Computed values

WTiNbVO8 [Pm]
functional: PBEsol
remark: doubtful: the cell and its end members may not have kept one structure
energy of mixing from WTiV2O8 and WTiNb2O8 in the Pm structure: 1.481 meV/atom